Q: What does r²SCAN+rVV10 give for chalcopyrite CdSnSb$_2$(114)?
A: The surface energy is 0.63 J/m^2.

Task: estimate the DFT (r2SCAN) result for Co$_6$Sn$_2$B(100) (No. 225).
Answer: surface energy 1.60 J/m^2

Task: estimate the r²SCAN+rVV10 result for the (010) surface of Ba3SrRu2O9 (C2/c).
Answer: surface energy 1.08 J/m^2

Task: estimate the r²SCAN+rVV10 result for CrOF(001) (No. 59).
Answer: surface energy 0.22 J/m^2

Task: estimate the DFT (r2SCAN) result for HfZrTi$_2$As$_2$(114) (No. 107).
Answer: surface energy 1.93 J/m^2

Task: estimate the DFT (r2SCAN) result for Sc$_2$Mn$_3$Ir(201) (No. 12).
Answer: surface energy 1.89 J/m^2

Q: What does DFT (r2SCAN) give for ZrNiAl(11$\bar{2}$0) (No. 189) (spin-paired calculation)?
A: The surface energy is 2.11 J/m^2.

Task: estimate the r²SCAN+rVV10 result for the (101) surface of Hg8Cd3VTe12 (P1).
Answer: surface energy 0.33 J/m^2